DFT results

## In3Rh2TiZr2 [Amm2, no. 38]
r²SCAN results
remark: metallic, and in good metals electrons carry most of the heat
bulk modulus divided by modulus of rigidity: 2.23
longitudinal speed of sound: 4.93 km s⁻¹
speed of sound (transverse waves): 2.61 km s⁻¹
mean sound speed: 2.92 km s⁻¹
Debye temp.: 324 K
theoretical minimum κL: 0.79 W/(m K)

## Y2Au3Zn4Al [P-4m2]
r²SCAN results
remark: metallic, and in good metals electrons carry most of the heat
bulk modulus divided by modulus of rigidity: 4.55
longitudinal speed of sound: 3.75 km s⁻¹
speed of sound (transverse waves): 1.55 km s⁻¹
mean sound speed: 1.75 km s⁻¹
Debye temp.: 196 K
theoretical minimum κL: 0.54 W/(m K)

## CrSiS3 [R-3]
r2SCAN+rVV10 results
bulk modulus divided by modulus of rigidity: 1.64
longitudinal speed of sound: 5.00 km s⁻¹
speed of sound (transverse waves): 2.90 km s⁻¹
mean sound speed: 3.21 km s⁻¹
Debye temp.: 359 K
theoretical minimum κL: 0.85 W/(m K)

## Au2Mg2Sn2Sr [R-3m, no. 166]
r²SCAN results
remark: metallic, and in good metals electrons carry most of the heat
bulk modulus divided by modulus of rigidity: 2.15
longitudinal speed of sound: 3.44 km s⁻¹
speed of sound (transverse waves): 1.84 km s⁻¹
mean sound speed: 2.06 km s⁻¹
Debye temp.: 213 K
theoretical minimum κL: 0.48 W/(m K)

## Au2Pd2Ti [C2/m, no. 12]
r²SCAN results
remark: metallic, and in good metals electrons carry most of the heat
bulk modulus divided by modulus of rigidity: 3.04
longitudinal speed of sound: 4.31 km s⁻¹
speed of sound (transverse waves): 2.06 km s⁻¹
mean sound speed: 2.32 km s⁻¹
Debye temp.: 274 K
theoretical minimum κL: 0.74 W/(m K)

## F5YZn [C2/c, no. 15]
r²SCAN results
bulk modulus divided by modulus of rigidity: 2.78
longitudinal speed of sound: 5.95 km s⁻¹
speed of sound (transverse waves): 2.93 km s⁻¹
mean sound speed: 3.29 km s⁻¹
Debye temp.: 402 K
theoretical minimum κL: 1.1 W/(m K)

## FePPd4Pt [P4/mmm, no. 123]
r²SCAN results
remark: metallic, and in good metals electrons carry most of the heat
bulk modulus divided by modulus of rigidity: 2.66
longitudinal speed of sound: 5.07 km s⁻¹
speed of sound (transverse waves): 2.54 km s⁻¹
mean sound speed: 2.84 km s⁻¹
Debye temp.: 346 K
theoretical minimum κL: 0.94 W/(m K)

## W5Mo4Cr [P4/mmm]
r²SCAN results
remark: metallic, and in good metals electrons carry most of the heat
bulk modulus divided by modulus of rigidity: 2.11
longitudinal speed of sound: 5.75 km s⁻¹
speed of sound (transverse waves): 3.10 km s⁻¹
mean sound speed: 3.46 km s⁻¹
Debye temp.: 414 K
theoretical minimum κL: 1.1 W/(m K)

## B2MoO6 [C2, no. 5]
r²SCAN results
bulk modulus divided by modulus of rigidity: 1.50
longitudinal speed of sound: 5.63 km s⁻¹
speed of sound (transverse waves): 3.35 km s⁻¹
mean sound speed: 3.71 km s⁻¹
Debye temp.: 500 K
theoretical minimum κL: 1.4 W/(m K)

## Ge6Mn4Zr [Fmm2, no. 42]
r²SCAN results
remark: metallic, and in good metals electrons carry most of the heat
bulk modulus divided by modulus of rigidity: 1.88
longitudinal speed of sound: 4.84 km s⁻¹
speed of sound (transverse waves): 2.70 km s⁻¹
mean sound speed: 3.01 km s⁻¹
Debye temp.: 355 K
theoretical minimum κL: 0.90 W/(m K)

## IrSe2Zr6 [P-62m, no. 189]
r²SCAN results
remark: metallic, and in good metals electrons carry most of the heat
bulk modulus divided by modulus of rigidity: 2.01
longitudinal speed of sound: 5.14 km s⁻¹
speed of sound (transverse waves): 2.81 km s⁻¹
mean sound speed: 3.13 km s⁻¹
Debye temp.: 344 K
theoretical minimum κL: 0.81 W/(m K)

## C14H12CuN4O4 [C2/c]
r2SCAN+rVV10 results
bulk modulus divided by modulus of rigidity: 2.14
longitudinal speed of sound: 4.41 km s⁻¹
speed of sound (transverse waves): 2.36 km s⁻¹
mean sound speed: 2.64 km s⁻¹
Debye temp.: 368 K
theoretical minimum κL: 1.1 W/(m K)

## BaN4 [P-1, no. 2]
r²SCAN results
remark: metallic, and in good metals electrons carry most of the heat
bulk modulus divided by modulus of rigidity: 2.27
longitudinal speed of sound: 4.11 km s⁻¹
speed of sound (transverse waves): 2.16 km s⁻¹
mean sound speed: 2.42 km s⁻¹
Debye temp.: 283 K
theoretical minimum κL: 0.72 W/(m K)

## BaGeMoO6 [P312, no. 149]
r²SCAN results
bulk modulus divided by modulus of rigidity: 2.66
longitudinal speed of sound: 5.46 km s⁻¹
speed of sound (transverse waves): 2.73 km s⁻¹
mean sound speed: 3.06 km s⁻¹
Debye temp.: 374 K
theoretical minimum κL: 1.0 W/(m K)

## Cs2MoO2S2 [P21/c, no. 14]
r2SCAN+rVV10 results
bulk modulus divided by modulus of rigidity: 1.94
longitudinal speed of sound: 2.81 km s⁻¹
speed of sound (transverse waves): 1.56 km s⁻¹
mean sound speed: 1.73 km s⁻¹
Debye temp.: 170 K
theoretical minimum κL: 0.36 W/(m K)

## Si4Ti2V3 [P21/c, no. 14]
r²SCAN results
remark: metallic, and in good metals electrons carry most of the heat
bulk modulus divided by modulus of rigidity: 1.50
longitudinal speed of sound: 8.38 km s⁻¹
speed of sound (transverse waves): 4.98 km s⁻¹
mean sound speed: 5.52 km s⁻¹
Debye temp.: 687 K
theoretical minimum κL: 1.8 W/(m K)

## RuTa5 [C2/m, no. 12]
r²SCAN results
remark: metallic, and in good metals electrons carry most of the heat
bulk modulus divided by modulus of rigidity: 2.54
longitudinal speed of sound: 4.60 km s⁻¹
speed of sound (transverse waves): 2.33 km s⁻¹
mean sound speed: 2.62 km s⁻¹
Debye temp.: 302 K
theoretical minimum κL: 0.78 W/(m K)

## AgCa2Pd [P4/mmm, no. 123]
r²SCAN results
remark: metallic, and in good metals electrons carry most of the heat
bulk modulus divided by modulus of rigidity: 2.22
longitudinal speed of sound: 3.86 km s⁻¹
speed of sound (transverse waves): 2.05 km s⁻¹
mean sound speed: 2.29 km s⁻¹
Debye temp.: 239 K
theoretical minimum κL: 0.54 W/(m K)

## O5Pr2Ti [Pnma, no. 62]
r²SCAN results
bulk modulus divided by modulus of rigidity: 2.35
longitudinal speed of sound: 6.12 km s⁻¹
speed of sound (transverse waves): 3.19 km s⁻¹
mean sound speed: 3.56 km s⁻¹
Debye temp.: 429 K
theoretical minimum κL: 1.1 W/(m K)

## ordered MgTa0.25Nb0.75N2 [R-3m, no. 166]
r²SCAN results
remark: metallic, and in good metals electrons carry most of the heat
bulk modulus divided by modulus of rigidity: 1.45
longitudinal speed of sound: 8.11 km s⁻¹
speed of sound (transverse waves): 4.86 km s⁻¹
mean sound speed: 5.38 km s⁻¹
Debye temp.: 733 K
theoretical minimum κL: 2.1 W/(m K)

## Ni2Pt3Y [P6/mmm, no. 191]
r²SCAN results
remark: metallic, and in good metals electrons carry most of the heat
bulk modulus divided by modulus of rigidity: 2.35
longitudinal speed of sound: 4.77 km s⁻¹
speed of sound (transverse waves): 2.48 km s⁻¹
mean sound speed: 2.78 km s⁻¹
Debye temp.: 327 K
theoretical minimum κL: 0.85 W/(m K)

## ordered Sr0.75Ca0.25S [Cmmm, no. 65]
r2SCAN+rVV10 results
bulk modulus divided by modulus of rigidity: 1.50
longitudinal speed of sound: 5.57 km s⁻¹
speed of sound (transverse waves): 3.31 km s⁻¹
mean sound speed: 3.67 km s⁻¹
Debye temp.: 368 K
theoretical minimum κL: 0.77 W/(m K)

## Ag2CuTeSe4 [I-4]
r2SCAN+rVV10 results
remark: metallic, and in good metals electrons carry most of the heat
bulk modulus divided by modulus of rigidity: 10.7
longitudinal speed of sound: 3.16 km s⁻¹
speed of sound (transverse waves): 0.91 km s⁻¹
mean sound speed: 1.04 km s⁻¹
Debye temp.: 105 K
theoretical minimum κL: 0.32 W/(m K)

## Ir6MgSc5 [Immm, no. 71]
r²SCAN results
remark: metallic, and in good metals electrons carry most of the heat
bulk modulus divided by modulus of rigidity: 2.03
longitudinal speed of sound: 4.93 km s⁻¹
speed of sound (transverse waves): 2.69 km s⁻¹
mean sound speed: 3.00 km s⁻¹
Debye temp.: 352 K
theoretical minimum κL: 0.89 W/(m K)